transition-state theory on optB88-vdW//r2SCAN+rVV10 run on bare Ru(0001), reaction imidazole → C3H3N2* + H* (by C-H scission), 1.01 nm² cell, gas at 10 Pa (remark: r2SCAN+rVV10 missed its lab check on sticking probabilities; a lower path may exist) finished: Arrhenius parameter E_a for the rate constant from the adsorbed state at 250 °C = 0.31 eV, log10(k/s⁻¹) from the adsorbed state at 250 °C = 10.9, log10 of the backward rate constant (s⁻¹) at 250 °C = 6.2, log10 of the reaction probability per surface collision at 250 °C = 0.0
r2SCAN+rVV10 run on bare TiN(100), MoO2Cl2 adsorbed on a full inhibitor layer of p-toluidine (bound by toluidine → C7H8N* + ½ H2; 5.6 per nm²), less one molecule per cell,, 1.78 nm² cell (remark: it binds more strongly between the inhibitors) finished: shortest O–H distance between the molecule and an inhibitor (O in the molecule, H in the inhibitor) = 2.46 angstrom, h(Mo) of the precursor above the uppermost heavy atom of the unperturbed layer = 2.4 angstrom, net QTAIM (Bader) charge of the adsorbed species = -0.35 e